First-principles data

compound & symmetry & functional & result \\
\hline
As5 La7 Te1 & Cmcm & r²SCAN+rVV10 & 5d-projected electron count per La site in the occupied bands 2.0; 4f-projected electron count per La site in the occupied bands 0.1; centre of gravity of the occupied La 4f states with respect to the Fermi energy -2.10 eV; 4s-projected electron count per As site in the occupied bands 1.5; centre of gravity of the occupied As 4s states with respect to the Fermi energy -10.41 eV; 4p-projected electron count per As site in the occupied bands 3.7 \\
Ba4 Ga1 Sb1 & Pnma & r2SCAN & 5s-projected electron count per Sb site in the occupied bands 1.8; centre of gravity of the occupied Sb 5s states with respect to the Fermi energy -8.96 eV; 5p-projected electron count per Sb site in the occupied bands 4.9; centre of gravity of the occupied Sb 5p states with respect to the Fermi energy -2.23 eV \\
RbTa(PO4)2 & C2/m & r2SCAN & 2p-projected electron count per O site in the occupied bands 5.0; O 2p-band center vs. VBM (occupied states) -2.83 eV \\
La3Co4Ge4 & C2/m & r2SCAN & 4s-projected electron count per Ge site in the occupied bands 1.4; centre of gravity of the occupied Ge 4s states with respect to the Fermi energy -8.76 eV; 4p-projected electron count per Ge site in the occupied bands 3.1; centre of gravity of the occupied Ge 4p states with respect to the Fermi energy -2.71 eV \\
Au4 Cu1 & C2/m & r2SCAN & 3d-projected electron count per Cu site in the occupied bands 9.8; centre of gravity of the occupied Cu 3d states with respect to the Fermi energy -2.46 eV; 5d-projected electron count per Au site in the occupied bands 9.8; centre of gravity of the occupied Au 5d states with respect to the Fermi energy -4.40 eV \\
S2 Te1 Ti2 & P21/m & r2SCAN & 3p-projected electron count per S site in the occupied bands 4.7; centre of gravity of the occupied S 3p states with respect to the Fermi energy -4.58 eV \\
calcioaravaipaite (Ca2PbAlF9) & - & r²SCAN+rVV10 & 6s-projected electron count per Pb site in the occupied bands 1.9; Pb 6s-band center vs. VBM (occupied states) -3.71 eV; 6p-projected electron count per Pb site in the occupied bands 0.6; Pb 6p-band center vs. VBM (occupied states) -2.82 eV; 3p-projected electron count per Al site in the occupied bands 0.5; Al 3p-band center vs. VBM (occupied states) -3.79 eV \\
Cr1 O5 P2 Rb1 S2 & C2 & r2SCAN & 4p-projected electron count per Rb site in the occupied bands 6.0; Rb 4p-band center vs. VBM (occupied states) -9.68 eV; 3d-projected electron count per Cr site in the occupied bands 4.2; Cr 3d-band center vs. VBM (occupied states) -1.74 eV; 3p-projected electron count per P site in the occupied bands 1.2; P 3p-band center vs. VBM (occupied states) -6.04 eV \\